Simulation summary

r2SCAN on HSE06 geometries run on HfO2 [Pca21], F on O's site next to La on Hf's site, charge +1, spin 1/2, on the O site with 3 Hf at a mean 2.10 Å, about C1 symmetry, nucleus: Hf with 7 O at 2.02 to 2.26 Å, 2.1 Å from the atom with the most spin (remark: a lower, rearranged state exists; the electron may be partly the host's own; the isotropic part lacks core polarization) finished: isotropic hyperfine coupling constant of ¹⁷⁷Hf = -21.7 MHz, ¹⁷⁷Hf dipolar HFC A_dip (A∥ = A_iso + 2A_dip) = -0.80 MHz
PBEsol on rescaled r2SCAN geometries run on an extra H atom in amorphous W4N, mean over cells, most stable site half filled in equilibrium with ideal H2 gas (remark: not checked against measurements; a learned potential made the glass) finished: log10 of the gas pressure in bar at 25 °C = -5.4, log10 of the gas pressure in bar at 100 °C = -3.0, log10 of the gas pressure in bar at 400 °C = 1.5